Simulation summary

1. WSeTe, sheet, double layer, 180° relative rotation, Te facing a hollow of the other layer: SCAN (remark: doubtful) ionization potential (IP) 5.5 eV
2. hafnium diselenide, sheet, bilayer, one layer rotated by 180°, Se over deeper-lying Se: HSE06+D3(BJ)-ATM calculated energy gap 1.1 eV
3. ZrTi2VSi2Ge2 (No. 25), SL with (m, n) = (1, 1): DFT (PBEsol) average bond length from Ge to its 12 closest atoms 2.837 Å
4. TaWS2Se2 (Pm): r²SCAN+D3(BJ) E_f -0.9 eV/atom
5. Bi2ScAlO6 (R3), 1 + 1 superlattice: LAK calculated energy gap 3.6 eV
6. FeCoNi (No. 156): DFT (PBEsol) mean atomic volume 11 Å³ per atom
7. PdNiGeSi (No. 6): vdW-DF-C09 DOS within ~0.4 eV of E_F 0.277 states/eV per atom
8. ScSbSeTe2, sheet, bilayer, 180° twist, Se on top of Sc: PBE+D3(BJ) bilayer binding energy 0.370 J/m²
9. hexagonal delafossite copper scandium oxide: DFT (PBEsol) effective mass of electrons 0.99 m₀
10. MoSeTe, sheet, bilayer, 0° twist, Te atop Mo: r2SCAN meta-GGA (remark: doubtful) electron affinity χ 4.9 eV
11. TiSi2C3 (No. 186): r2SCAN meta-GGA (remark: doubtful) hole effective mass (harmonic mean over directions) 0.825 m₀
12. TiTa2VC2 (No. 6): DFT (PBE) mean atomic volume 13 Å³ per atom